DFT results

otherwise H-covered 4H-SiC(11-20), reaction N2(g) → N2* (addition to dangling bonds; one N atom bonds to each site) at two top atoms that surface each other across a trough (bare Si and bare C), 1.07 nm² cell / HSE06-D3(BJ)//r2SCAN+rVV10 (remark: not checked against measurements; one of the step's bonds has already formed) / adsorption energy prior to reaction, negative for binding: -0.51 eV